Simulation summary

According to PBEsol, In4AsSb3 in P-4m2 has a lowest optical-branch frequency at the BZ center (negative for an imaginary mode) of 36.15 cm-1.